First-principles data

| Compound | System | Functional | Remark | Initial-state O 1s binding-energy shift (relative to its element's mean in the defect-free film) [eV] | Initial-state O 1s binding-energy shift (relative to the same atom without the defect) [eV] |
|---|---|---|---|---|---|
| amorphous InGaZnO₄ cooled from the melt at 3 K/ps | O atom (bonded to 1 In and 2 Ga; to 2 In and 1 Ga without the defect; 3.96 Å from the defect) at an O vacancy (charge +2; the missing O was bonded to 2 In, 1 Ga and 1 Zn; nearest metals Zn at 2.0 Å, In at 2.4 Å, Ga at 2.6 Å, In at 2.8 Å and Zn at 3.2 Å) | r2SCAN meta-GGA | not checked against measurements; a learned potential made the glass; without the cell's charged background, about 0.2 eV higher per unit of positive charge; with the core hole its sign may differ | 0.45 | 0.73 |